| compound | space group | system | theory | mean-field Néel temperature T_N from linear-response theory [K] | θ$_{CW}$ (linear response) [K] | magnon bandwidth from linear-response theory [meV] | spin-wave velocity v$_{sw}$ from linear-response theory [km s⁻¹] |
|---|---|---|---|---|---|---|---|
| NiFe2O4 | Pma2 | transition: Néel | r²SCAN+U linear response | 865 | -832 | 135 | 14.8 |